Relaxed structures from a DFT study of a regular As-As bond near the interface of Al2O3 on As-terminated GaAs(001)

They can include metastable forms and reference structures, such as a clean host or a free molecule. Learned potentials proposed many of the starting structures, and made any amorphous part.

A reaction's end (Al56As56Ga48H5O78, charge +1), relaxed in HSE06:
243
Lattice="11.3358 0 0 0 11.3358 0 -0.0883 -0.3394 31.3893" pbc="T T T"
As 9.62 3.477 0.055
As 3.663 3.487 0.216
As 1.127 6.494 0.251
As 7.63 7.394 0.291
As 0.903 0.395 0.365
H 0.061 5.447 0.527
As 10.374 10.022 0.548
As 4.905 10.135 0.787
As 6.624 0.578 0.984
Ga 8.645 5.318 1.411
Ga 11.185 2.536 1.624
Ga 2.73 5.252 1.667
Ga 5.412 2.719 1.752
Ga 0.085 8.059 1.804
Ga 5.964 8.148 1.907
Ga 2.772 11.033 1.898
Ga 8.657 10.896 2.136
As 7.116 3.995 2.993
As 4.273 6.716 3.03
As 1.358 3.84 3.145
As 9.89 6.688 3.133
As 1.476 9.479 3.247
As 4.176 1.168 3.267
As 9.99 1.167 3.304
As 7.184 9.522 3.48
Ga 5.682 5.32 4.512
Ga 8.446 2.576 4.581
Ga 11.317 5.287 4.569
Ga 2.91 8.063 4.615
Ga 2.753 2.534 4.689
Ga 0.045 10.965 4.65
Ga 5.64 11.036 4.677
Ga 8.591 8.029 4.751
As 7.086 1.122 6.029
As 4.257 3.946 6.003
As 9.89 3.923 6.033
As 1.434 6.68 6.002
As 4.247 9.553 6.038
As 1.414 1.05 6.087
As 7.057 6.671 6.059
As 9.974 9.547 6.069
Ga 5.651 2.519 7.446
Ga 8.509 10.99 7.443
Ga 11.298 2.474 7.46
Ga 2.84 5.313 7.473
Ga 8.485 5.295 7.496
Ga 0.053 8.118 7.456
Ga 5.673 8.149 7.462
Ga 2.839 10.965 7.494
As 4.264 1.079 8.866
As 9.903 1.059 8.89
As 1.404 3.882 8.867
As 7.064 3.889 8.899
As 4.246 6.748 8.883
As 9.926 6.734 8.86
As 1.425 9.534 8.892
As 7.092 9.571 8.864
Ga 2.828 2.474 10.3
Ga 8.479 2.471 10.318
Ga -0.021 5.3 10.288
Ga 5.666 5.338 10.303
Ga 2.831 8.141 10.333
Ga 8.508 8.142 10.289
Ga -0.018 10.939 10.294
Ga 5.689 11.01 10.293
As 1.408 1.022 11.679
As 4.245 3.928 11.701
As 9.857 3.935 11.715
As 1.399 6.692 11.717
As 7.105 6.727 11.729
As 9.883 9.549 11.736
As 4.256 9.601 11.693
As 7.102 1.054 11.757
Ga 11.264 2.434 13.016
Ga 5.7 2.552 13.109
Ga 11.271 8.069 13.115
Ga 5.7 8.206 13.076
Ga 2.846 10.993 13.149
Ga 2.814 5.295 13.167
Ga 8.504 10.965 13.223
Ga 8.461 5.316 13.251
As 1.367 3.756 14.441
As 4.269 1.177 14.493
As 4.303 6.799 14.493
As 1.386 9.48 14.463
As 9.962 1.08 14.552
As 7.044 9.528 14.622
As 7.047 3.872 14.692
As 9.915 6.718 14.677
Ga 11.232 5.022 15.913
Ga 2.835 8.155 15.91
Ga 0.115 10.958 15.912
Ga 5.664 11.114 15.915
Ga 2.803 2.481 15.995
Ga 5.495 5.298 16.018
Ga 8.546 2.416 16.1
Ga 8.542 8.215 16.131
As 1.938 6.043 17.001
As 3.684 10.191 17.144
As 9.549 10.168 17.143
As 1.86 0.593 17.402
As 3.705 4.337 17.433
As 10.136 3.579 17.521
As 7.046 6.676 17.501
As 7.034 1.009 17.563
H 5.936 2.094 17.739
H 1.478 6.307 18.419
Al 8.694 5.201 18.582
Al 10.022 9.835 19.407
Al 4.216 10.25 19.486
O 9.723 6.108 19.692
Al 6.374 7.383 19.714
O 10.881 8.328 19.959
O 5.043 8.721 20.01
O 5.279 0.275 20.088
O 8.174 4.331 20.147
O 8.394 10.129 20.119
Al 7.254 0.128 20.24
O 2.214 7.484 20.243
O 2.556 10.297 20.186
O 2.707 1.978 20.279
Al 1.465 0.558 20.417
O 5.46 3.231 20.423
Al 1.17 9.066 20.399
O 0.043 10.645 20.426
O 5.104 6.249 20.452
O 8.245 1.595 20.562
Al 4.422 1.778 20.574
O 0.244 1.948 20.619
O 0.34 4.622 20.625
Al 3.923 7.547 20.702
Al 7.233 3.06 20.8
O 2.821 4.671 20.809
Al 1.531 5.901 20.782
O 7.721 7.742 20.784
Al 1.512 3.257 20.939
Al 9.87 4.754 20.916
Al 9.568 7.416 20.911
Al 4.572 4.685 21.112
Al 9.966 1.652 21.284
Al 7.851 9.245 21.831
O 9.679 3.262 22.061
O 9.576 8.895 22.142
O 7.174 10.921 22.095
O 9.724 6.052 22.168
O 1.042 9.048 22.175
O 1.76 0.612 22.298
O 4.387 1.688 22.351
O 3.754 7.727 22.438
Al 10.906 10.105 22.369
O 10.126 0.392 22.502
O 1.315 6.366 22.502
O 6.992 2.91 22.58
O 4.827 4.509 22.837
O 1.456 3.436 22.891
Al 3.385 0.4 23.041
Al 2.059 7.91 23.011
O 4.087 10.238 23.062
O 6.664 8.533 23.157
Al 4.926 8.811 23.27
Al 5.421 2.651 23.412
Al 8.548 3.064 23.401
Al 1.321 1.795 23.564
Al 7.476 0.23 23.719
Al 1.296 5.055 23.685
Al 9.53 5.937 23.889
O 8.609 1.548 24.214
O 11.134 10.279 24.194
O 5.993 0.926 24.379
O 8.487 4.51 24.356
Al 10.007 0.392 24.487
O 2.718 1.155 24.515
O 8.747 7.395 24.455
O -0.065 1.766 24.597
Al 4.598 5.074 24.566
O 11.093 5.362 24.643
O 2.746 5.596 24.568
O 8.608 10.429 24.563
O 2.034 8.461 24.676
Al 6.739 7.68 24.8
O 4.979 3.341 24.942
O 4.922 8.254 24.944
O 6.288 5.948 24.989
Al 9.114 8.902 25.316
Al 0.746 9.494 25.393
Al 7.501 4.915 25.81
Al 3.466 9.007 25.787
Al 5.564 0.372 25.993
O 4.207 10.601 26.036
Al 2.801 0.546 26.194
O 7.567 8.536 26.248
Al 2.722 6.044 26.346
O 10.703 8.743 26.311
Al 11.259 1.975 26.357
O 4.166 5.089 26.442
O 1.866 10.349 26.37
O 10.255 0.519 26.533
Al 10.827 5.11 26.47
O 8.998 5.62 26.589
Al 4.758 3.446 26.704
O 4.442 1.538 26.847
O 1.633 1.844 26.846
O 6.852 0.007 27.023
O 10.612 3.461 26.971
O 6.57 3.873 26.962
O 1.137 5.616 26.958
O 3.156 7.689 26.955
Al 7.683 8.439 27.97
Al 11.093 8.691 28.124
Al 10.322 0.289 28.295
O 3.883 3.263 28.375
Al 8.839 5.677 28.357
O 7.436 6.764 28.474
Al 1.551 2.298 28.59
O 9.363 8.649 28.632
Al 7.026 0.23 28.69
Al 4.401 1.563 28.708
Al 6.822 3.608 28.729
O 10.548 5.531 28.658
O 1.038 7.637 28.69
Al 2.953 7.703 28.737
O 0.217 10.342 28.669
O 11.126 1.764 28.797
O 8.494 4.045 28.874
Al 1.046 5.735 28.89
O 2.659 0.931 29.038
O 6.267 1.948 28.979
O 8.791 -0.022 29.147
Al 10.497 3.568 29.09
O 1.039 3.884 29.139
O 2.904 5.905 29.068
O 6.993 9.554 29.219
O 4.854 7.716 29.304
O 3.034 9.439 29.34
O 5.104 -0.091 29.357
O 5.712 4.88 29.446
Al 1.795 10.732 29.544
Al 3.937 4.536 29.63
Al 6.172 6.569 29.763
Al 4.841 9.414 29.801
Al 8.733 9.675 30.029
H 5.2 0.169 30.303
H 7.033 0.338 30.926
